DFT results

- alpha-ThCl₄, calculated at 600 K: r2SCAN+rVV10 lattice thermal conductivity along the a axis within a single 100 nm grain 0.62 W m⁻¹ K⁻¹, lattice contribution to the thermal conductivity along b within one grain of size 100 nm 0.62 W m⁻¹ K⁻¹, intragrain lattice thermal conductivity along c for a grain size of 100 nm 1.2 W m⁻¹ K⁻¹